Calculated properties

compound & space group & system & theory & remark & result \\
\hline
InGa2N3 & P3m1, no. 156 & carbon-on-nitrogen substitution (site 2 of 6), 1/18 substitution & DFT-PBEsol & doubtful & total spin moment per cell 0.107 Bohr magnetons; maximum local spin moment 0.012 Bohr magnetons \\
GeTe & - & film with its surfaces parallel to the (11-20) planes, t ≈ 10 Å, outermost Ge atoms replaced with Cd & DFT-PBEsol & - & average nearest-neighbor distance 2.804 angstrom; out-of-plane distance between the outermost atoms 8.567 angstrom; separation between a replacement atom and the closest atom in the rest of the thin film 2.841 angstrom \\
Co3Ni3P4 & Pmm2, no. 25 & neutral phosphorus-on-cobalt antisite (site 2 of 2), cell size N_atoms = 30 & DFT-PBE & doubtful: the average over energy may be far from the value at the Fermi level itself, and can even change the other way & density of states within about 0.4 eV of the Fermi energy 0.481 states/eV per atom \\
Ga2AlPAs2 & P3m1 & (11-20) surface, 8.0 Å film & DFT-PBE & - & E_vac − E_VBM 5.21 eV \\
InGaAlP3 & P3m1, no. 156 & - & PET-MAD-S 1.6 (machine-learned potential) & - & lowest Γ-point phonon frequency excluding acoustic modes (imaginary reported as negative) 58.63 cm⁻¹ \\
Ba3CdO4 & Pm-3m, no. 221 & - & DFT-PBEsol & doubtful: it includes the strain energy of another functional's geometry & enthalpy of mixing ΔH_mix from the Fm-3m end members BaO and CdO 129.5 meV atom⁻¹ \\
InBi & P4/nmm, no. 129 & - & PBE+D4 & doubtful: it includes the strain energy of another functional's geometry & formation energy -0.01 eV/atom \\
HfZrSn2S8 & Pm & sheet, 1 layer & r2SCAN+D3(BJ) & - & average nearest-neighbor distance 2.537 angstrom; out-of-plane distance between the outermost atoms 3.060 angstrom; unit cell dimension a 3.650 angstrom; lattice constant b 12.71 angstrom \\